DFT results

Calculations on amorphous 39.7Al2O3-19Y2O3-28.6ZrO2-12.7BaO (mol%) with r2SCAN meta-GGA (remark: a learned potential made the glass) yield an ε(0) of 13.304. Calculations on amorphous 36CaO-16.3Al2O3-25.6SiO2-22.1GeO2 (mol%) with r2SCAN meta-GGA (remark: a learned potential made the glass) yield an ε(0) of 8.078. Calculations on Fe54Ni18P18B10 glass with r2SCAN meta-GGA (remark: a learned potential made the glass) yield a mass per unit volume of 7.14 g/cm^3. Calculations on amorphous Sb43Si20Te37 with r2SCAN+rVV10 (remark: a learned potential made the glass; its conductivities tend to be high) yield a Cahill–Pohl κ_min at 300 K of 0.28 W/(m·K), a high-T Cahill-Watson-Pohl minimum thermal conductivity of 0.28 W/(m·K), a longitudinal wave velocity of 2.45 km/s and a shear sound velocity of 1.37 km/s. With r2SCAN+rVV10, we obtain for amorphous Sb43Si19Se28Te10 (remark: a learned potential made the glass) a mass per unit volume of 4.93 g/cm^3. With r2SCAN+rVV10, we obtain for amorphous C58Si42 (2.582 g/cm3) (remark: a learned potential made the glass) a scalar pressure P of -8.3 GPa. With r2SCAN meta-GGA, we obtain for amorphous Hf0.62Si0.26Y0.12O0.97N0.647 (remark: a learned potential made the glass) an ε(0) of 17.366. With r2SCAN meta-GGA, we obtain for amorphous 91.3HfO2-8.7La2O3 (mol%) (remark: a learned potential made the glass) an ε(0) of 20.678.